Calculated properties

According to MGGAC, the Ti_Al defect in chalcopyrite silver aluminum ditelluride (x_Ti = 25%) has a total spin magnetic moment of the cell of 1.016 μB and a largest local spin magnetic moment μ_spin of 0.970 μB.

According to r2SCAN+rVV10, the Zn_Fe defect in calcite-type iron(III) borate (1-in-8 replacement) has a total spin magnetic moment of the cell of 4 μB and a largest local spin magnetic moment μ_spin of 3.922 μB.

At the AM05 level, the Se_P defect in orthorhombic Al₄PAsSb₂ (Amm2, #38) (1-in-4 replacement) (remark: doubtful) shows a total spin magnetic moment of the cell of 0.103 μB and a largest local spin magnetic moment μ_spin of 0.009 μB.

According to DFT-LDA, the Y_Pb defect in α-plumbous oxide (P4/nmm, #129) (1-in-16 replacement) (remark: doubtful: the moment doesn't fit the electron count, so bands are partly filled on this k-mesh) has a total spin magnetic moment of the cell of 0.852 μB and a largest local spin magnetic moment μ_spin of 0.075 μB.

At the HSE06+D3(BJ) level, the neutral v_W defect (site 1 of 2) in trigonal VW₂TaS₈ (vanadium tungsten tantalum sulfide) (P3m1, #156) (36-atom host supercell) (remark: doubtful) shows a total spin magnetic moment of the cell of 5.724 μB.

At the DFT (PBEsol) level, the W_Ta defect in monoclinic barium metatantalate (C2/m, #12) (1-in-12 replacement) shows a total spin magnetic moment of the cell of 1 μB.

At the r2SCAN meta-GGA level, the neutral V_N defect (next to 1 Ge) in tetragonal Y₆ZnGeN₈ (P4̄2m, #111) (32-atom host supercell) shows a total spin magnetic moment of the cell of 1 μB and a largest local spin magnetic moment μ_spin of 0.071 μB.

At the DFT (PBEsol) level, the Na_Ba defect (site 1 of 3) in hexagonal perovskite Ba₅Ta₄O₁₅ (1-in-5 replacement) (remark: doubtful) shows a total spin magnetic moment of the cell of 0.524 μB and a largest local spin magnetic moment μ_spin of 0.042 μB.

At the r2SCAN+D4 level, the Li_Mg defect in orthorhombic MgZnSiO₄ (Pmc2₁, #26) (1-in-4 replacement) shows a total spin magnetic moment of the cell of 1 μB and a largest local spin magnetic moment μ_spin of 0.213 μB.

At the HSE06 hybrid DFT level, the Co_Ni defect in tetragonal SrLaNiO₄ (strontium lanthanum nickel oxide) (I4mm, #107) (1-in-5 replacement) shows a total spin magnetic moment of the cell of 4 μB and a largest local spin magnetic moment μ_spin of 1.181 μB.

According to DFT (PBEsol), the Mo_Si defect (site 5 of 5) in 15R-carborundum (x_Mo = 2.86%) has a total spin magnetic moment of the cell of 2 μB and a largest local spin magnetic moment μ_spin of 0.980 μB.

At the r2SCAN+rVV10 level, the Pd_Cu defect in delafossite copper aluminum dioxide (R3̄m, #166) (1-in-16 replacement) shows a total spin magnetic moment of the cell of 1 μB and a largest local spin magnetic moment μ_spin of 0.327 μB.

At the DFT (PBEsol) level, the Y_Pd defect in cubic intermetallic VPd₃ (Pm3̄m, #221) (1-in-24 replacement) (remark: doubtful) shows a total spin magnetic moment of the cell of 12.53 μB.

According to PBEsol+SOC, a vanadium atom occupying a Ti lattice site in cubic Ba₂ZrTiO₆ (barium zirconium titanium oxide) (Fm3̄m, #225) (1-in-4 replacement) has a total spin magnetic moment of the cell of 0.999 μB, a largest local spin magnetic moment μ_spin of 0.840 μB and a largest orbital moment magnitude on any atom of 0.112 μB.

At the DFT (PBEsol) level, the Co_Pt defect in orthorhombic intermetallic Ir₂Pt (Cmcm, #63) (1-in-12 replacement) (remark: doubtful) shows a total spin magnetic moment of the cell of 1.936 μB.

According to r2SCAN+D3(BJ)-ATM, the As_O defect in hexagonal mercury monoxide (1-in-12 replacement) has a total spin magnetic moment of the cell of 1 μB and a largest local spin magnetic moment μ_spin of 0.338 μB.

At the r2SCAN meta-GGA level, the neutral Nᵢ defect in triclinic HgZnC₄N₄Se₄ (P1, #1) (28-atom host supercell) (remark: doubtful: it relaxed to a cell whose proportions differ from the given one's by over 8%) shows a total spin magnetic moment of the cell of 1 μB and a largest local spin magnetic moment μ_spin of 0.230 μB.

According to r2SCAN meta-GGA, the O_N defect (4-fold site) in monoclinic LiCaMgSiN₃ (C2/m, #12) (1-in-12 replacement) has a total spin magnetic moment of the cell of 1 μB and a largest local spin magnetic moment μ_spin of 0.070 μB.

At the N12 level, the Mn_Ga defect (next to 4 N) in hexagonal Ga₃N₂As (P6₃mc, #186) (1-in-24 replacement) (remark: doubtful: the moment doesn't fit the electron count, so bands are partly filled on this k-mesh) shows a total spin magnetic moment of the cell of 4.393 μB and a largest local spin magnetic moment μ_spin of 4.149 μB.

At the r2SCAN+D4 level, the S_Cl defect (site 2 of 3) in trigonal La₂H₂Cl₃I (P3m1, #156) (1-in-12 replacement) shows a total spin magnetic moment of the cell of 1 μB and a largest local spin magnetic moment μ_spin of 0.728 μB.

At the DFT (PBEsol) level, the Te_Ca defect in fluorite calcium difluoride (1-in-8 replacement) shows a total spin magnetic moment of the cell of 2 μB and a largest local spin magnetic moment μ_spin of 0.622 μB.

According to HLE17, the neutral V_Ba defect (3-fold site) in monoclinic Ba₂OFAt (C2/m, #12) (30-atom host supercell) has a total spin magnetic moment of the cell of 2 μB and a largest local spin magnetic moment μ_spin of 0.496 μB.

According to rVV10, the O_Cl defect (site 2 of 3) in triclinic MoSCl₃ (P1̄, #2) (1-in-24 replacement) has a total spin magnetic moment of the cell of 7 μB and a largest local spin magnetic moment μ_spin of 0.736 μB.

At the SOGGA level, the neutral v_V defect (5-fold site) in triclinic TaNbV₂O₁₀ (tantalum niobium vanadium oxide) (P1, #1) (28-atom host supercell) (remark: doubtful) shows a total spin magnetic moment of the cell of 1.002 μB and a largest local spin magnetic moment μ_spin of 0.846 μB.

According to DFT-LDA, the neutral V_Ga defect (site 1 of 5) in trigonal Ga₅AlP₅As (P3m1, #156) (48-atom host supercell) (remark: doubtful: the moment doesn't fit the electron count, so bands are partly filled on this k-mesh) has a total spin magnetic moment of the cell of 0.547 μB and a largest local spin magnetic moment μ_spin of 0.089 μB.

At the r2SCAN meta-GGA level, the Fe_Si defect (site 5 of 5) in triclinic CaSi₂O₅ (1-in-8 replacement) shows a total spin magnetic moment of the cell of 4 μB and a largest local spin magnetic moment μ_spin of 3.136 μB.

According to DFT (PBEsol), the Na_Cr defect in rock salt chromium(III) nitride (Fm3̄m, #225) (1-in-16 replacement) (remark: not the ground state; doubtful) has a total spin magnetic moment of the cell of 28.07 μB.

According to DFT-LDA, a neutral Pb-on-S antisite in Cs2Pb2STe2 (C2/m) (28-atom cell) has a total spin magnetic moment of the cell of 2 μB and a largest local spin magnetic moment μ_spin of 1.265 μB.

At the AM05 level, the Mg_Li defect in orthorhombic Cs₂LiPO₄ (Cmc2₁, #36) (1-in-4 replacement) shows a total spin magnetic moment of the cell of 1 μB and a largest local spin magnetic moment μ_spin of 0.312 μB.

At the HSE06 hybrid DFT level, the Bi_Sc defect in rhombohedral YScO₂ (yttrium scandium oxide) (R3̄m, #166) (1-in-7 replacement) (remark: doubtful: the moment doesn't fit the electron count, so bands are partly filled on this k-mesh) shows a total spin magnetic moment of the cell of 1 μB and a largest local spin magnetic moment μ_spin of 0.083 μB.

According to r2SCAN+rVV10, the Cl_O defect (site 4 of 6) in orthorhombic zirconium tungstate (Pmn2₁, #31) (1-in-32 replacement) has a total spin magnetic moment of the cell of 1 μB and a largest local spin magnetic moment μ_spin of 0.376 μB.

According to r2SCAN+rVV10, Se substituting for N (next to 1 As) in Mg2AsN3 (Cmc21) (1 in 24) has a total spin magnetic moment of the cell of 1 μB and a largest local spin magnetic moment μ_spin of 0.282 μB.